Calculated properties

- Co5(TeO3)4Cl2 (C2/c): r2SCAN+U+rVV10 sizes of spin moments (with spin-orbit coupling, Co) 2.57 μB
- VPb3Br2Cl6 (C2/m, No. 12): r2SCAN+U+rVV10 sizes of spin moments (with spin-orbit coupling, V) 2.50 μB